DFT-PBEsol gives ScAlN2 in R3m a V/N of 12.3 Å3/atom. GW (G0W0@PBE) predicts that Li2Se in Fm-3m (constrained to the Li2S lattice) has a computed smallest valence-to-conduction band gap at the same k-point of 5.837 eV. Experiment gives O2Sn (tetragonal, P42/mnm) at ambient pressure a band gap of 3.6 eV. DFT-PBEsol predicts that tetragonal rutile O2Sn (at 4 GPa) has a computed smallest valence-to-conduction band gap at the same k-point of 1.046 eV. DFT-PBEsol gives C2Ti in P6/mmm a lowest optical-branch frequency at the BZ center (negative for an imaginary mode) of -443.0 cm^-1. DFT-PBEsol predicts that AuGa2 in Fm-3m has a density of states within about 0.2 eV of the Fermi energy of 0.308 states/eV per atom, a mean Fermi speed of 11.17 10⁵ m/s, a direction-averaged ωp of 7.619 eV and an orientation-averaged ρλ product of 10.28 10⁻¹⁶ Ω m². hybrid DFT (HSE06) gives antifluorite Rb2Se in Fm-3m (at 0.5 GPa) a computed electronic band gap of 2.83 eV. DFT-PBE gives LaNb2O8Y in C2 a computed electronic band gap of 3.62 eV. DFT (r2SCAN) gives Mo2NbTi in Cmmm a bulk modulus K of 202 GPa. HSE06@PBE gives KPZn in P-6m2 (constrained to the KZnAs lattice) a computed smallest valence-to-conduction band gap at the same k-point of 1.494 eV. In the lab, unstrained InP (F-43m) shows a hole mass of 0.4 m_e (averaged). mBJ predicts that zincblende InP (-1.2% uniaxial deformation along [111]) has a hole effective mass (harmonic mean over directions) of 0.254 mₑ. SCAN predicts that L12 Pt3Sn in Pm-3m (at 3 GPa) has a computed electronic band gap of 0.00 eV. PET-OMat-S (machine-learned potential) gives AlCuPt2 in P3m1 a Voigt–Reuss–Hill shear modulus of 56.75 GPa, a VRH Young's modulus of 153.5 GPa, an elastic constant C11 of 262.6 GPa, an elastic constant C12 of 135.0 GPa, an elastic constant C13 of 111.5 GPa and an elastic constant C33 of 316.9 GPa.